DFT results

cubic Mn1 Re1 (space group Fd$\bar{3}$m, no. 227) was studied in r2SCAN, where its maximum local magnetic moment equals 3.36 Bohr magnetons, its μ$_{0M}$ equals 0.00 T, its magnitude of the spin polarisation P at the Fermi energy equals 0.0 % and its magnetic energy difference ΔE = E$_{other}$ − E$_{FM}$ (lowest-energy other order) equals -182 meV per magnetic atom.
Within PBEsol, monoclinic Nb1 O4 Y1 (space group P2/c, no. 13) is found to have a PBEsol orientation-averaged coefficient of linear thermal expansion α at room temperature in the full quasiharmonic approximation of 7.9 ppm/K and a PBEsol percentage of the other modes' thermal expansion cancelled at room temperature by phonons that stiffen on expansion of 2 %.
orthorhombic Ag1 Rb1 S3 U1 (space group Cmcm, no. 63) was studied in r2SCAN, where its ΔH$_{f}$ equals -1.42 eV atom⁻¹.
orthorhombic B1 F7 Pb2 (space group Fdd2, no. 43) was studied in PBE, where its mean atomic volume equals 18.9 Å³ per atom.